Computed values

With r²SCAN ΔSCF on r²SCAN+rVV10 geometries, we obtain for a surface O atom (bonded to H and Zn; accepting an H bond from N, accepting an H bond from O; 0.6 Å above the adsorbate-free surface's top heavy atom; one of 2 alike) beside intact adsorbed NH3 on hydroxylated wurtzite ZnO(0001), with 5.6 bridging OH per nm² (coverage 0.92 per nm²) (remark: the slab has an unscreened polarization field; a bond of the surface opens) a core-hole screening contribution to the O 1s BE shift relative to the substrate signal of 1.27 eV.